Calculated properties

Calculations on ordered Mg₀.₁₂₅Zn₀.₈₇₅O (space group Cm) (ε_biax = +1.6% in the (100) plane) with DFT-PBEsol yield a harmonic mean of the directional hole effective masses of 0.521 mₑ, a total energy per atom referenced to zero strain of 3.077 meV per atom and a half-trace of the in-plane stress tensor (compression negative) of 2.724 GPa. With r2SCAN+D3(BJ)-ATM, we obtain for C₆H₁₆B₂Cl₄N₂ (space group P1̄) (ε_biax = +3% in the (001) plane) a harmonic mean of the directional hole effective masses of 4.394 mₑ. With r2SCAN+rVV10, we obtain for C₁₀H₁₂As₂ (space group P1̄) (remark: doubtful) a harmonic mean of the directional hole effective masses of 3.979 mₑ. With DFT-r2SCAN, we obtain for ordered Cd₀.₅Mg₀.₅S (space group I4̄2d) (fixed PbMgS₂ cell) a harmonic mean of the directional hole effective masses of 0.587 mₑ. With DFT-PBEsol, we obtain for Al₂Ca₂O₅ (space group Immm) (remark: doubtful) a harmonic mean of the directional hole effective masses of 1.522 mₑ. Calculations on CsCl-type SrTe with rMGGAC yield a harmonic mean of the directional hole effective masses of 0.318 mₑ and a median photon energy of the optical transitions of 5.370 eV. With TM, we obtain for MgB₂GeO₆ (space group R3̄) ([11̄00]–[0001] shear strain: +3%) a harmonic mean of the directional hole effective masses of 1.469 mₑ, a total energy per atom referenced to zero strain of 1.862 meV per atom and a shearing stress (τ) of 2.390 GPa. Calculations on Cu₃K₂RbP₂ (space group R3̄m) (under uniaxial strain of +2.25% in the [112̄0] direction) with DFT-PBEsol yield a harmonic mean of the directional hole effective masses of 0.740 mₑ, a total energy per atom referenced to zero strain of 1.099 meV per atom and a uniaxial normal stress (compression negative) of 0.671 GPa. With GLLB-SC, we obtain for CdSiSbAs (space group I2₁2₁2₁) a harmonic mean of the directional hole effective masses of 0.094 mₑ. With TASK, we obtain for GaAl₄NP₄ (space group Imm2) (under uniaxial strain of -1% in the [001] direction) a harmonic mean of the directional hole effective masses of 0.448 mₑ. Calculations on CdZrSi2O7 (space group C2) (-3% uniaxial strain along [100]) with DFT-PBEsol yield a harmonic mean of the directional hole effective masses of 2.172 mₑ, a total energy per atom referenced to zero strain of 6.324 meV per atom and a uniaxial normal stress (compression negative) of -5.329 GPa. Calculations on SnMgLi₂Se₄ (space group I4̄) with DFT-PBEsol yield a harmonic mean of the directional hole effective masses of 0.508 mₑ. Calculations on V₂NaScO₇ (space group C2) with DFT-r2SCAN (remark: doubtful) yield a harmonic mean of the directional hole effective masses of 3.589 mₑ. Calculations on α-cristobalite GeO₂ (biaxially strained by +2.4% in the (100) plane, cell otherwise fixed) with DFT-r2SCAN yield a harmonic mean of the directional hole effective masses of 2.873 mₑ, a total energy per atom referenced to zero strain of 1.399 meV per atom and a half-trace of the in-plane stress tensor (compression negative) of 1.081 GPa. With DFT (LDA), we obtain for GeH₃Cl (space group Cmc2₁) (ε_biax = +1% in the (001) plane) (remark: doubtful) a harmonic mean of the directional hole effective masses of 1.546 mₑ. With GLLB-SC, we obtain for Zr₂HfSe₆ (space group P3̄1c) (ε_biax = +1% in the (0001) plane) a harmonic mean of the directional hole effective masses of 0.585 mₑ. Calculations on V₂CdO₆ (space group Amm2) with DFT-r2SCAN (remark: doubtful) yield a harmonic mean of the directional hole effective masses of 2.059 mₑ. With LAK, we obtain for InPt₂Ti₂Sb (space group I4̄2d) (ε_biax = +2.4% in the (001) plane) a harmonic mean of the directional hole effective masses of 0.758 mₑ. With DFT-HSE06, we obtain for LiGeN (space group Pnma) (remark: doubtful) a harmonic mean of the directional hole effective masses of 1.366 mₑ. Calculations on InGaPAs (space group Pmm2) with DFT (LDA) (remark: doubtful: the gap is so narrow that the bands may be inverted) yield a harmonic mean of the directional hole effective masses of 0.054 mₑ. Calculations on C₆H₁₄N₈NiO₂ (space group P2₁/c) with mTASK (remark: doubtful) yield a harmonic mean of the directional hole effective masses of 8.691 mₑ. Calculations on C₁₂H₂₈NiP₂Se₄ (space group P2₁/c) (under 1.5 GPa pressure) with r2SCAN+rVV10 (remark: doubtful) yield a harmonic mean of the directional hole effective masses of 7.456 mₑ. Calculations on Zn₃MnTe₂Se₂ (space group Cmm2) with DFT-HSE06 (remark: not the ground state) yield a harmonic mean of the directional hole effective masses of 0.316 mₑ and a maximum site-projected spin moment of 4.423 Bohr magnetons. Calculations on ordered Al₀.₅Ga₀.₅NbO₄ (space group Cm) (under uniaxial strain of +0.5% in the [001] direction) with DFT-PBEsol (remark: doubtful) yield a harmonic mean of the directional hole effective masses of 2.680 mₑ. Calculations on PbRbP (space group P6₃mc) (fixed RbPbAs cell) with DFT-r2SCAN yield a harmonic mean of the directional hole effective masses of 0.534 mₑ. Calculations on CdPb₄SeTe₄ (space group I4/mmm) with SCAN+rVV10 yield a harmonic mean of the directional hole effective masses of 0.128 mₑ. Calculations on C₅H₁₁NO₂ (space group P2₁/c) (under 4 GPa pressure) with MGGAC (remark: doubtful) yield a harmonic mean of the directional hole effective masses of 3.248 mₑ. Calculations on Ag₂SrSe₂ (space group C2/c) with DFT-r2SCAN yield a harmonic mean of the directional hole effective masses of 0.678 mₑ. Calculations on CS₁₄ (space group R3̄m) with r2SCAN+D3(BJ) yield a harmonic mean of the directional hole effective masses of 2.543 mₑ. Calculations on CS₂ (space group Pbcn) (under 1 GPa pressure) with r2SCAN+D3(BJ) yield a harmonic mean of the directional hole effective masses of 0.998 mₑ. With rev-vdW-DF2, we obtain for H₃PSe₄ (space group Cm) a harmonic mean of the directional hole effective masses of 1.113 mₑ. Calculations on TaYSrBaO₆ (space group I4̄) with DFT-HSE06 (remark: doubtful) yield a harmonic mean of the directional hole effective masses of 2.872 mₑ.